Within r²SCAN+rVV10, the band of the B-O stretch of O bonded to B and Si (one mode per cell) at the reacting site after the step O-H* + BCl3 → O-BCl2* + HCl on low-cristobalite SiO2(101) (single-silanol coverage: 4.9 nm⁻²) (slab model with a cell area of 1.6 nm²) (remark: such values missed their lab check in r2SCAN+rVV10; the product may have lower forms) is found to have a harmonic wavenumber of 1370 cm-1 and a harmonic wavenumber with D in place of H of 1370 cm-1.